DFT results

Calculations on Bi2TeS2 in R3m with r2SCAN+D4 yield an atomic volume of 29.0 Å3/atom.
With r2SCAN, we obtain for HgSn3SbP in P21/m a G of 14 GPa and a Young's modulus of elasticity of 36 GPa.